We ran r²SCAN on the U-Tc-Ir compound UTcIr2 (P4/mmm) and found that its magnetic moment is 0.00 μB/atom.

When the Dy-Tl compound DyTl (Pm-3m) is calculated with r²SCAN (remark: 4f moments left out), the magnetic moment is 0.00 μB/atom.

When cubic SrTaO3 is calculated with r²SCAN, the magnetic moment is 0.00 μB/atom.

When Li7O2BrCl2 (I4/mmm) is calculated with r²SCAN, the magnetic moment is 0.00 μB/atom.

We ran r2SCAN+rVV10 on rankinite (Ca3Si2O7) and found that its magnetic moment is 0.00 μB/atom.

We ran r2SCAN+rVV10 on BiInSe3 (bismuth indium selenide) (Pnma) and found that its magnetic moment is 0.00 μB/atom.

When In3AlO6 (Ia-3) is calculated with r2SCAN+rVV10, the magnetic moment is 0.00 μB/atom.

When the Hf-Ru-In compound Hf3Ru4In (R-3m) is calculated with r²SCAN, the magnetic moment is 0.00 μB/atom.

When Sc3Mg3Pd2 (P-62m) is calculated with r²SCAN, the magnetic moment is 0.00 μB/atom.

When the Ti-Cu compound TiCu4 (I4/m) is calculated with r²SCAN, the magnetic moment is 0.00 μB/atom.

We ran r²SCAN on Ni2PtB (nickel platinum boride) (Pnma) and found that its magnetic moment is 0.00 μB/atom.

We ran r²SCAN on CdGaSbTe (R3m) and found that its magnetic moment is 0.00 μB/atom.

We ran PBEsol on gamma-phase Ni2Zn11 and found that its magnetic moment is 0.00 μB/atom.

We ran HSE06 on rh-In2O3 and found that its magnetic moment is 0.00 μB/atom.

When NaBC (P6_3/mmc) is calculated with r²SCAN, the magnetic moment is 0.00 μB/atom.

When the Rh-Pt compound Rh13Pt3 (Amm2) is calculated with r²SCAN, the magnetic moment is 0.00 μB/atom.

When the La-Ir-Cu compound La2Ir2Cu (Immm) is calculated with r²SCAN, the magnetic moment is 0.00 μB/atom.

We ran r²SCAN on scheelite-type GdVO4 and found that its magnetic moment is 0.00 μB/atom.

When Sc4TiN5 (scandium titanium nitride) (I4/m) is calculated with r²SCAN, the magnetic moment is 0.00 μB/atom.

When the Ta-Mn compound Ta2Mn (I4/mmm) is calculated with r²SCAN, the magnetic moment is 0.00 μB/atom.

We ran r2SCAN+rVV10 on Hf2Zr2N3 (hafnium zirconium nitride) (C2/m) and found that its magnetic moment is 0.00 μB/atom.

We ran r²SCAN on ordered W0.875Mo0.125 (Im-3m) and found that its magnetic moment is 0.00 μB/atom.

We ran r²SCAN on Mo3Cr13 (Amm2) and found that its magnetic moment is 0.01 μB/atom.

When MnCoP2 (manganese cobalt phosphide) (Pmn2_1) is calculated with r²SCAN, the magnetic moment is 0.00 μB/atom.